DFT results

## Zn4BeSe3Te2 in Imm2, (100) slab, d_slab = 8.1 Å
MS-PBEl results
ionisation energy: 5.32 eV

## Ti2ZrHfSe8, free-standing 2D crystal
SCAN results
ionisation energy: 5.58 eV

## CoSb2O3Br2 in P-1, free-standing 2D crystal, 1 ML
HISS results
remark: not the ground state
ionisation energy: 7.32 eV

## LaYO4 in Cm, (010) surface, 5.9 Å film
HSE06 results
ionisation energy: 4.56 eV

## RhBr3 in C2/m, free-standing 2D crystal, 4 monolayers
r2SCAN+D3(BJ) results
ionisation energy: 6.31 eV

## BeCdHgTe3 in Cm, (010) surface, 6.5 Å film
HSE06 results
ionisation energy: 5.63 eV

## In8Te3Se3S2, sheet
GAM results
ionisation energy: 5.65 eV

## InSnS2Br in P2_1/m, free-standing 2D crystal, 1 ML
SCAN results
ionisation energy: 6.44 eV